[r²SCAN] bixbyite indium oxide, F_i–H_i complex, net charge 0 e (remark: such values missed their lab check, which had only other elements): initial-state In 3d binding-energy shift from the perfect crystal (one atom 1.6 Å from the defect's centre) = -0.06 eV, initial-state In 3d binding-energy shift from the perfect crystal (one atom 2.4 Å from the defect's centre) = 0.18 eV, initial-state In 3d binding-energy shift from the perfect crystal (one atom 2.8 Å from the defect's centre) = 0.17 eV, initial-state In 3d binding-energy shift from the perfect crystal (one atom 2.9 Å from the defect's centre) = 0.02 eV, initial-state In 3d binding-energy shift from the perfect crystal (one atom 4.0 Å from the defect's centre) = -0.02 eV, initial-state In 3d binding-energy shift from the perfect crystal (one atom 4.1 Å from the defect's centre) = 0.06 eV